Calculated properties

r²SCAN run on Bi2O3 [I-43d] finished: enthalpy of formation = -1.12 eV per atom; vs measured: Bi2O3 (P21/c): formation enthalpy -573.9 kJ/mol
HSE06 run on La2WO6 [Pmn21] finished: enthalpy of formation = -3.10 eV per atom; vs measured: La2WO6 (phase not stated): formation enthalpy -2807 kJ/mol
r²SCAN run on BaLaTaO₅ [P1̄, triclinic] finished: enthalpy of formation = -3.42 eV per atom
r2SCAN+U run on GeV₂O₆ [P4₂/mnm, tetragonal] finished: enthalpy of formation = -2.28 eV per atom
r²SCAN run on CuV₃Se₆ [P1̄, triclinic] finished: enthalpy of formation = -0.80 eV per atom
r²SCAN run on fluorite-type PtSn₂ [Fm3̄m, cubic] finished: enthalpy of formation = -0.44 eV per atom
r2SCAN+rVV10 run on SrSn₃Se₄ [Pm3̄m, cubic] finished: enthalpy of formation = -0.92 eV per atom
r2SCAN+U run on Cr4BO8 [Pnma] finished: enthalpy of formation = -2.36 eV per atom
r²SCAN run on GaAl3O6 [R-3] finished: enthalpy of formation = -2.99 eV per atom
r2SCAN+rVV10 run on CuNi₄Se₅ [Pmmn, orthorhombic] finished: enthalpy of formation = -0.30 eV per atom
r2SCAN+rVV10 run on Co3TiS5 [P21/c] finished: enthalpy of formation = -0.82 eV per atom
r2SCAN+rVV10 run on NaRh2NbO6 [P21/m] finished: enthalpy of formation = -1.83 eV per atom
r²SCAN run on ZrRu₂O₅ [P2₁/c, monoclinic] finished: enthalpy of formation = -1.96 eV per atom
r2SCAN+rVV10 run on InZrSbO6 [P21] finished: enthalpy of formation = -2.42 eV per atom
r2SCAN+rVV10 run on In₂VAsSe₆ [P1̄, triclinic] finished: enthalpy of formation = -0.61 eV per atom
r2SCAN+rVV10 run on ruthenium trioxide [Pm3̄m, cubic] finished: enthalpy of formation = -0.75 eV per atom